Computed values

Within dielectric-dependent PBE0, an Y₂O₃ gate dielectric on Ga₂AsP (remark: a learned potential made the glass; this method failed its lab check) is found to have a computed Eg of the dielectric of 5.464 eV.